Calculated properties

[HSE06-D3(BJ)//r2SCAN+rVV10] β-Si3N4(0001) with a mixed termination of 6.0 NH2 nm⁻² and 6.0 NH nm⁻², etch step (*N)2(*NH)Ti(NH2) + HF(g) → (*N)2(*NH)TiF + NH3(g) (HF replacing NH2; Ti in place of the reacting Si atom), computational cell spanning 1.50 nm² in the surface plane (remark: r2SCAN+rVV10 missed its lab check on barriers; a higher saddle may lie on the way; the saddle covers only a later part of the step): E_a from the start of the path = 0.02 eV, saddle-point energy relative to the separated-reactant asymptote = -1.21 eV, overall activation barrier including desorption (largest uphill energy difference from any state to a later one) = 0.25 eV
[rev-vdW-DF2//r2SCAN+rVV10] clean germanium (111) surface with a 2×2 array of adatoms, reaction SiF4(g) → SiF3* + F* (dissociative adsorption; SiF3 goes to the Ge rest atom and F to the Ge adatom) at an adatom and the nearest rest atom (bare Ge and bare Ge), cell cross-section 1.66 nm² parallel to the surface (remark: r2SCAN+rVV10 missed its lab check on barriers; a higher saddle may lie on the way): barrier height referenced to the adsorbed state = 0.70 eV, ΔE_TS with reactants at infinite separation as reference = 0.50 eV, activation energy of the reverse reaction = 0.38 eV, ΔE‡_overall, largest rise from any state to a subsequent one = 0.70 eV
[ωB97M-V//r2SCAN+rVV10] SiO2(101) surface (α-cristobalite) bearing 4.9 OH/nm² as single silanols, reaction O-H* + SbI3 → O-SbI2* + HI (first ligand exchange), cell cross-section 1.63 nm² parallel to the surface (remark: r2SCAN+rVV10 missed its lab check on barriers; a higher saddle may lie on the way): barrier height referenced to the adsorbed state = 1.13 eV, ΔE_TS with reactants at infinite separation as reference = 0.31 eV, reverse barrier from the adsorbed products = 0.32 eV, overall barrier height, largest energy difference between any state and a later, higher one, counting desorption = 1.16 eV
[r2SCAN+rVV10] OH/H-terminated Si0.5Ge0.5(100) (OH on Si and H on Ge in each dimer, alternating sides of the row), etch step (*GeH)(*Si)2Si(OH) + HF(g) → (*GeH)(*Si)2SiF + H2O(g) (HF replacing OH), initial d(Si–O) = 1.66 Å, d(Si–Si) = 2.35 and 2.36 Å, d(Si–Ge) = 2.47 Å at the reacting Si, 1.66 Å bond cleaved, 1.22 nm² supercell (remark: this method missed its lab check on barriers; one random arrangement of the alloy): E_act (adsorbed reactants → TS) = 1.13 eV, saddle-point energy relative to the separated-reactant asymptote = 0.42 eV, reverse barrier from the adsorbed products = 1.29 eV
[RPBE//r2SCAN+rVV10] clean (111) surface of bixbyite Sc2O3, ligand transfer O* + SOCl2 → O-SOCl* + Cl*, which hands Cl to a top Sc atom (originally bonded to 5 O), simulation cell with a 1.67 nm² cross-section parallel to the surface (remark: not checked against measurements; the ligand ends on another atom): E(TS) − E(adsorbed state) = 0.68 eV, saddle-point energy relative to the separated reactants = 0.62 eV, activation energy of the reverse reaction = 2.41 eV
[PBE0-D3(BJ) on r2SCAN+rVV10 geometries] hydrogenated amorphous silicon (a-Si:H) containing 10% hydrogen (H12Si108 supercell), reaction Si-H + CH3OH → Si-OCH3 + H2 of one molecule with one Si-H bond, typical bond of 1.49 Å, target Si with 1 H and 3 Si neighbours, departing H with 1 Si neighbours (remark: barely checked against measurements; a learned potential made the glass; probably about 0.2 eV too low, to judge by coupled cluster on molecules): reaction barrier measured from the molecule's most stable state beside the bond = 2.27 eV
[rev-vdW-DF2//r2SCAN+rVV10] adsorbate-free rutile GeO2(110), etch step *Ge + *OH + HCl(g) → *Ge-Cl + H2O(g) (HCl turning OH into H2O; once the site has reacted with 1 HCl), computational cell spanning 1.07 nm² in the surface plane (remark: not checked against measurements; sensitive to the slab's thickness): E_act (adsorbed reactants → TS) = 0.09 eV, saddle-point energy relative to the separated-reactant asymptote = -0.41 eV, reverse barrier from the adsorbed products = 0.14 eV
[r2SCAN on r2SCAN+rVV10 geometries] HfAl2O5 glass, reaction Hf-O + H2 → Hf-H + H-O of one molecule with one Hf-O bond, at the bond giving the lowest saddle point located (remark: barely checked against measurements; a learned potential made the glass; probably about 0.2 eV too low, to judge by coupled cluster on molecules; the search is unsure in glasses with a metal; the attacked bond doesn't fully break; includes the molecule's move from another atom, where it may react more easily): reaction barrier measured from the molecule's most stable state beside the bond = 0.54 eV
[ωB97M-V//r2SCAN+rVV10] hydroxylated hexagonal La2O3(0001), with 10.0 OH per nm², reaction O-Hf(C5H5)(NMe2)2* + H2O → O-Hf(C5H5)(NMe2)(OH)* + HNMe2 (co-reactant's ligand exchange; following O-H* + HfCp(NMe2)3 → O-Hf(C5H5)(NMe2)2* + HNMe2; the grafted Hf is bonded to one O and one OH of the surface), 1.20 nm² cell (remark: r2SCAN+rVV10 missed its lab check on barriers; the barrier may be largely the molecule's release from another site): activation barrier, largest rise from a minimum to a saddle = 0.25 eV, ΔE_TS with reactants at infinite separation as reference = -0.53 eV
[RPBE//r2SCAN+rVV10] AlN(0001) bearing 0.75 F per topmost Al, etch step *AlF + HCl(g) → *AlF-Cl + H (on 1 N), where Cl is shared with Al (HCl splitting its H-Cl bond), at a site with one Al that starts bonded to F at 1.67, N at 1.91, N at 1.93 and N at 1.93 Å, 1.00 nm² cell (remark: not checked against measurements; a higher saddle may lie on the way; a lower path may exist; the molecule first splits at other atoms; the polar slab has an unscreened field; the saddle covers only a later part of the step): E_act (adsorbed reactants → TS) = 1.47 eV, saddle-point energy relative to the separated-reactant asymptote = 1.05 eV
[RPBE//r2SCAN+rVV10] α-AlF3(01-12) at its sixfold site, ligand transfer F* + SiHCl(CH3)2 → H* + SiFCl(CH3)2, which hands H to a top Al atom (originally bonded to 6 F), 1.92 nm² cell (remark: r2SCAN+rVV10 missed its lab check on barriers; a higher saddle may lie on the way; a lower path may exist; the barrier may be largely the molecule's release from another site): E(TS) − E(adsorbed state) = 0.93 eV, saddle-point energy relative to the separated reactants = 0.88 eV, reverse barrier from the adsorbed products = 0.82 eV, maximum energy climb along the path through desorption, from any state to a later one = 0.93 eV
[r2SCAN+rVV10] W(110), with half a layer of O in threefold hollows (2×1), etch step *W + *OH + HBr(g) → *W-Br + H2O(g) (HBr turning OH into H2O; once the site has reacted with 1 HBr), 1.13 nm² cell (remark: not checked against measurements; a barrierless path may exist; a higher saddle may lie on the way; a lower path may exist; other bonds change too; the saddle covers only a later part of the step; the saddle covers only part of the step): E(TS) − E(adsorbed state) = 0.32 eV, saddle-point energy relative to the separated reactants = -0.22 eV, reverse barrier from the adsorbed products = 1.08 eV, maximum energy climb along the path through desorption, from any state to a later one = 0.73 eV
[RPBE//r2SCAN+rVV10] (100)-oriented ZrN with a clean surface, etch step CH3F(g) → CH3 (on 1 Zr) + F (on 1 Zr) (CH3F breaking its C-F bond), simulation cell with a 1.36 nm² cross-section parallel to the surface (remark: not checked against measurements): E(TS) − E(adsorbed state) = 0.41 eV, saddle-point energy relative to the separated reactants = 0.43 eV, activation energy of the reverse reaction = 3.11 eV
[HSE06-D3(BJ)//r2SCAN+rVV10] (110)-oriented In0.5Ga0.5As with a clean surface, etch step (*As)(*Cl)GaCl2 → the surface without it + GaCl3(g) (GaCl3 leaving; once the site has reacted with 3 Cl2), simulation cell with a 1.46 nm² cross-section parallel to the surface (remark: not checked against measurements; no saddle was found; the alloy is an ordered stand-in): activation energy = 1.35 eV
[r2SCAN on r2SCAN+rVV10 geometries] In2O3 glass, reaction In-O + H2 → In-H + H-O of one molecule with one In-O bond, one 2.13 Å bond, chosen for its low-lying saddle point, between the attacked In (bonded to 5 O) and the leaving O (bonded to 4 In, at 102°, 112° and 141° to the bond) (remark: barely checked against measurements; a learned potential made the glass; other bonds change too; probably about 0.2 eV too low, to judge by coupled cluster on molecules; the search is unsure in glasses with a metal; reducing the cations instead may be far more favourable; next to no barrier is left with zero-point energy): reaction barrier measured from the molecule's most stable state beside the bond = 0.02 eV
[HSE06-D3(BJ)//r2SCAN+rVV10] clean stepped Si(001)-2×1 with rebonded SB steps, reaction C2H2(g) → C2H2* (addition to dangling bonds; one C atom bonds to each site) at two neighbouring rebonded atoms at a step's foot (bare Si and bare Si), cell cross-section 4.73 nm² parallel to the surface (remark: r2SCAN+rVV10 missed its lab check on barriers; a barrierless path may exist; a higher saddle may lie on the way; a lower path may exist; a structure isn't fully relaxed; the saddle may be that of another motion; the steps were kept buckled, though a level form with spins is lower in some methods; the surface has already gained unpaired spins): barrier height referenced to the adsorbed state = 2.31 eV
[r2SCAN+rVV10] hydroxylated α-Al2O3(0001) slab carrying 15.3 bridging OH groups per square nanometre, reaction O-H* + SiMe(OMe)3 → O-SiMe(OMe)2* + MeOH (first ligand exchange), calculated in a cell of 1.37 square nanometers (remark: this method missed its lab check on barriers; the saddle may be that of another motion): E_act (adsorbed reactants → TS) = 0.90 eV, saddle-point energy relative to the reactant asymptote = 0.03 eV, reverse barrier from the adsorbed products = 1.08 eV, largest energy rise from any state to any later state along the reaction coordinate, including product desorption = 0.90 eV
[r2SCAN on r2SCAN+rVV10 geometries] amorphous InGaZnO4, reaction Zn-O + H2S → Zn-SH + H-O of one molecule with one Zn-O bond, at one 1.97 Å bond picked for a low transition state and for a low product, with the attacked Zn bonded to 4 O, and the leaving O to 2 Zn and 2 In at angles of 84°, 113° and 166° to the bond (remark: barely checked against measurements; a learned potential made the glass; other bonds change too; probably about 0.2 eV too low, to judge by coupled cluster on molecules; the search is unsure in glasses with a metal; includes the molecule's move from another atom, where it may react more easily; the attacked bond doesn't fully break): reaction barrier measured from the molecule's most stable state beside the bond = 0.18 eV
[r2SCAN+rVV10] bare GaAs(110) surface, reaction Ga(CH3)3(g) → Ga(CH3)2* + CH3* (dissociative adsorption; Ga(CH3)2 goes to the P atom and CH3 to the Ga atom) at two bonded surface atoms (bare Ga and bare P), cell cross-section 1.35 nm² parallel to the surface (remark: this method missed its lab check on barriers; a lower path may exist; no saddle was found; the barrier from the intact adsorbed state is unknown): activation barrier relative to the start of the reaction pathway = 0.00 eV
[ωB97M-V//r2SCAN+rVV10] (001)-oriented tetragonal SrTiO3 with a clean TiO2-terminated surface, etch step *TiCl + HCl(g) → *TiCl-Cl + H (on 1 O) (HCl splitting its H-Cl bond; once the site has reacted with 1 HCl), simulation cell with a 1.21 nm² cross-section parallel to the surface (remark: not checked against measurements; a higher saddle may lie on the way; the saddle covers only a later part of the step; the saddle may be that of another motion): E(TS) − E(adsorbed state) = 0.32 eV, saddle-point energy relative to the separated reactants = -0.44 eV
[r2SCAN+rVV10] otherwise H-covered Ge(001)-2×1, reaction Ge2H6(g) → GeH3* + GeH3* (dissociative adsorption; GeH3 goes to the Ge atom and GeH3 to the Ga atom) at the two atoms of one dimer (bare Ge and bare Ga), 2.56 nm² cell (remark: this method missed its lab check on barriers): barrier height referenced to the adsorbed state = 0.78 eV, ΔE_TS with reactants at infinite separation as reference = 0.22 eV, activation energy of the reverse reaction = 1.42 eV, ΔE‡_overall, largest rise from any state to a subsequent one = 0.78 eV
[rev-vdW-DF2 on r2SCAN+rVV10 geometries] GeS2 glass, reaction S-S + HCl → S-Cl + H-S of one molecule with one S-S bond, at the bond giving the lowest saddle point located (remark: barely checked against measurements; a learned potential made the glass; probably about 0.2 eV too low, to judge by coupled cluster on molecules; the molecule may have easier ways to react; a higher saddle may lie on the way): reaction barrier measured from the molecule's most stable state beside the bond = 1.05 eV
[r2SCAN+rVV10] β-ZrF4(-111), ligand transfer F* + SnCl4 → Cl* + SnFCl3, which hands Cl to a top Zr atom (originally bonded to 6 F), 1.80 nm² cell (remark: this method missed its lab check on barriers; a lower path may exist; the saddle may be that of another motion): E(TS) − E(adsorbed state) = 0.59 eV, saddle-point energy relative to the separated reactants = 0.04 eV, reverse barrier from the adsorbed products = 0.41 eV, maximum energy climb along the path through desorption, from any state to a later one = 1.15 eV
[HSE06-D3(BJ)//r2SCAN+rVV10] hydroxylated bixbyite Y2O3(111), OH_br density = 3.1 nm⁻² (br = bridging), reaction O-H* + TiCl4 → O-TiCl3* + HCl (first ligand exchange), cell cross-section 1.94 nm² parallel to the surface (remark: r2SCAN+rVV10 missed its lab check on barriers; a lower path may exist): barrier height referenced to the adsorbed state = 0.83 eV, ΔE_TS with reactants at infinite separation as reference = -2.73 eV, reverse barrier from the adsorbed products = 0.03 eV